Simulation summary

crystal & case & functional & remark & result \\
\hline
F-terminated Si(100)-(2×1) (one F per dimer atom) & one impact of a neutral 25 eV Ne atom, incident along the normal, on a line that passes 1.31 Å from Si 2.5 Å below the top and 0.63 Å from Si 3.9 Å below the top, slab at 0 K & r2SCAN+rVV10 on r2SCAN geometries & not checked against measurements; not converged with the k-mesh; one trajectory, not a mean & lasting energy change (of the relaxed slab holding the Ne and whatever left it, at rest, over the untouched slab and the free projectile) 7.04 eV \\
hydroxylated monoclinic HfO2(-111), with 2.3 terminal OH and 2.3 bridging OH per nm² & one impact of a neutral 25 eV Ar atom, incident along the normal, on a line that passes 0.89 Å from O 1.8 Å below the top and 1.97 Å from O 1.3 Å below the top, slab at 0 K & r2SCAN meta-GGA & not checked against measurements; one trajectory, not a mean; too near zero to tell its sign & lasting energy change (of the relaxed slab and whatever left it, at rest, over the untouched slab and the free projectile) 0.20 eV \\
amorphous SiO2 with free OH at a surface density of 1.4 groups/nm² & one impact of a neutral 25 eV Xe atom, incident along the normal, on a line that passes 0.34 Å from O 0.6 Å below the top and 1.46 Å from Si 1.2 Å below the top, slab at 0 K & r2SCAN meta-GGA & not checked against measurements; a longer run might end differently; one trajectory, not a mean; a learned potential made the glass & lasting energy change (of the relaxed slab holding the Xe and whatever left it, at rest, over the untouched slab and the free projectile) -0.03 eV \\